First-principles data

When a neutral Te vacancy in Ni5InTe [P4/mmm] (28-atom cell, from the pure elements) is calculated with HSE06 hybrid DFT (remark: doubtful: it includes the strain energy of another functional's geometry), the ΔEf is 3.73 eV.
When YCoGa(10-10) surface [No. 189] (6.0 Å thin film) is calculated with HSE12s (remark: doubtful: it includes the strain energy of another functional's geometry), the surface formation energy is 1.46 J/m2.
When VSn2TaTe8 [No. 10] is calculated with HSE06+D3(BJ), the calculated electronic band gap is 0.00 eV.
We ran HSE06 hybrid DFT on Ga3Se4 [No. 215] and found that its DOS near EF (about ±0.4 eV) is 0.319 states/eV per atom.
We ran WC on Ru2RhAl3 [No. 164] and found that its DOS near EF (about ±0.2 eV) is 0.541 states/eV per atom.
We ran HSE12 on a slab model of the (110) surface of YScAgCu (thickness ≈ 10 Å) and found that its calculated electronic band gap is 0.00 eV.
When VMoO5 [No. 85] is calculated with HSE06+D3, the lattice parameter a is 6.611 angstrom and the cell parameter along the c axis is 4.445 angstrom. As measured, it has a = 6.608, c = 4.265 Å.
We ran SCAN+rVV10 on a neutral interstitial lithium atom in MgZn3Si2O8 [No. 5] (28 atoms per supercell, pure elements as reference) (remark: doubtful: it includes the strain energy of another functional's geometry) and found that its ΔEf is 1.19 eV.
When antimony replacing germanium (5-fold site) in LaNiGe3 [No. 107] (sublattice concentration 1/15) is calculated with TM, the DOS near EF (about ±0.4 eV) is 0.306 states/eV per atom.
We ran PBEsol+D3(BJ) on LuBiO4 [C2/c] and found that its hole effective mass mh* harmonically averaged over directions is 2.895 m_e.
When the (100) surface of ScAu3 [Pmmn] (9.6 Å film) is calculated with HSE03 (remark: doubtful: it includes the strain energy of another functional's geometry), the surface formation energy is 1.10 J/m2.
When Nd2CN2O2(11-20) surface [No. 164] (3.8 Å thin film) is calculated with DFT (PBEsol), the E_vac − E_CBM is 3.21 eV.